Calculated properties

compound & space group & theory & result & expt. \\
\hline
C$_{11}$H$_{8}$N$_{3}$NiS$_{4}$ & No. 2 & r2SCAN+rVV10 & μ$_{0M}$ 0.033 T & - \\
MoCr$_{2}$Ge & No. 40 & DFT (r2SCAN) & logarithmic volume derivative of the magnetic moment 3.81; bulk modulus (K) 139 GPa & - \\
Tl$_{2}$NbO$_{3}$F & No. 107 & r2SCAN+rVV10 & theoretical smallest valence-to-conduction band separation at the same k-point 2.80 eV; theoretical electronic band gap E$_{g}$ with SOC included 2.12 eV & - \\
Cs$_{2}$FeTiS$_{4}$ & No. 70 & r2SCAN+rVV10 & hole effective mass along the a axis 1.7 m₀; b-axis hole mass m$_{h}$,b 49 m₀ & - \\
LaBO$_{3}$ & No. 40 & DFT (r2SCAN) & V$_{zz}$(La) -21.0 ×10²¹ V/m²; η$_{Q}$(La) 0.53; magnitude of C$_{Q}$(La) 104 MHz; maximum lanthanum nuclear quadrupole resonance (NQR) frequency 21.7 MHz; V$_{zz}$(B) 2.67 ×10²¹ V/m²; η$_{Q}$(B) 0.01 & - \\
CaIr$_{3}$Si$_{7}$ & No. 167 & DFT (r2SCAN) & 450 nm reflectance 43 %; 550 nm reflectance 42 %; 633 nm reflectance 43 %; 650 nm reflectance 43 % & - \\
NaNpP2O7 & C2 & r2SCAN+U & μ$_{0M}$ 0.30 T & - \\
CsLi$_{2}$LaI$_{6}$ & No. 148 & r2SCAN+rVV10 & V$_{zz}$(Cs) -5.58 ×10²¹ V/m²; η$_{Q}$(Cs) 0.00; magnitude of C$_{Q}$(Cs) 0.463 MHz; maximum cesium nuclear quadrupole resonance (NQR) frequency 0.099 MHz; V$_{zz}$(Li) 0.00 ×10²¹ V/m²; V$_{zz}$(La) 1.83 ×10²¹ V/m² & - \\
CrFe$_{7}$Al$_{4}$ & No. 164 & DFT (r2SCAN) & mean Bader atomic volume of chromium 11.6 Å^3; mean Bader atomic volume of iron 14.8 Å^3; mean Bader atomic volume of aluminum 8.0 Å^3 & - \\
orthorhombic FeSi$_{2}$ & - & DFT (r2SCAN) & C$_{44}$ 153 GPa; C$_{55}$ 139 GPa; C$_{66}$ 144 GPa & - \\
Sc$_{2}$Mg$_{3}$Pd$_{4}$ & No. 164 & DFT (r2SCAN) & V$_{zz}$(Sc) 1.92 ×10²¹ V/m²; η$_{Q}$(Sc) 0.00; magnitude of C$_{Q}$(Sc) 10.2 MHz; maximum scandium nuclear quadrupole resonance (NQR) frequency 2.19 MHz & - \\
LuCo$_{4}$B$_{4}$ & No. 137 & DFT (r2SCAN) & distance between nearest boron atoms 1.75 Å; shortest Co–B bond length 2.03 Å; shortest Lu–Co bond length 2.79 Å & - \\
La$_{3}$Al & No. 59 & DFT (r2SCAN) & CIELAB lightness L* 85; colour parameter a* -2; yellowness (b*) 1; CIE 1976 a,b chroma 2 & - \\
K$_{2}$SnAs$_{2}$S$_{6}$ & No. 147 & r2SCAN+rVV10 & convex hull distance ΔE$_{hull}$ 0.0 meV/atom; cohesive energy per atom 3.46 eV atom⁻¹; volumetric mass density 3.23 g cm⁻³; spin-orbit-corrected formation energy per atom -0.741 eV atom⁻¹ & K2SnAs2S6 (phase not stated): density = 3.18 g/cm³ (calculated from X-ray cell) \\
Cs$_{3}$Ca$_{2}$I$_{7}$ & No. 139 & r2SCAN+rVV10 & convex hull distance ΔE$_{hull}$ 25 meV/atom; cohesive energy per atom 3.24 eV atom⁻¹; volumetric mass density 3.95 g cm⁻³; spin-orbit-corrected formation energy per atom -1.808 eV atom⁻¹ & - \\
Rb$_{3}$Fe$_{2}$S$_{4}$ & No. 62 & r2SCAN+rVV10 shifted to the HSE06 gap & theoretical absorption onset energy minus bandgap 0.03 eV; absorption threshold for vertical transitions at α = 10 μm⁻¹ 2.57 eV; coefficient of direct absorption for 589 nm light 0.00 per μm; ideal solar cell efficiency for a 0.5 μm thick absorber with direct absorption only 10.0 % & - \\
Ce2NiPdGe4 & Amm2 & DFT (r2SCAN) & convex hull distance ΔE$_{hull}$ 10 meV/atom; cohesive energy per atom 4.82 eV atom⁻¹; volumetric mass density 7.79 g cm⁻³ & - \\
Ba$_{3}$HfIr$_{2}$O$_{9}$ & No. 194 & DFT (r2SCAN) & N_5d(E$_{F}$) of Ba in states/(eV·Ba atom) 0.004; N_5d(E$_{F}$) of Hf in states/(eV·Hf atom) 0.012; N_5d(E$_{F}$) of Ir in states/(eV·Ir atom) 0.20; N_2p(E$_{F}$) of O in states/(eV·O atom) 0.038 & - \\
VRh$_{6}$Al & No. 123 & DFT (r2SCAN) & worst-axis resistivity scaling figure of merit ρ$_{0}$ × λ 10.8 ×10⁻¹⁶ Ω m² & - \\
K2SbCl5 & P21/c & r2SCAN+rVV10 & C$_{46}$ -0.7 GPa & - \\
AgCu2O4 & I41/a & DFT (r2SCAN) & mean Bader atomic volume of silver 14.0 Å^3; mean Bader atomic volume of copper 9.1 Å^3; mean Bader atomic volume of oxygen 10.8 Å^3 & - \\
YAgAu2 & Pmmn & DFT (r2SCAN) & mean Bader atomic volume of yttrium 14.2 Å^3; mean Bader atomic volume of silver 18.7 Å^3; mean Bader atomic volume of gold 23.6 Å^3 & - \\
C12H12CoN4O4 & C2/c & r2SCAN+rVV10 shifted to the HSE06 gap & n$_{b}$(589 nm) 1.68; refractive index at 589 nm in a direction 34° from the a axis 1.72; n(589 nm) at 38° from c 1.86 & - \\
CuPuCl$_{4}$ & No. 15 & r2SCAN+rVV10 & local magnetic moment on Pu 4.71 Bohr magnetons & - \\